Computed values

DFT-PBEsol predicts that K2TlPO4(100) (Imm2) (8.5 Å thick) has a VBM depth below vacuum of 5.20 eV.
DFT-HSE06 gives a neutral Zn antisite on the Be site (site 1 of 3) in Be3CdZn3S7 (R3m) (42 atoms per supercell, pure elements as reference) (remark: doubtful: it includes the strain energy of another functional's geometry) a formation enthalpy of 0.14 eV.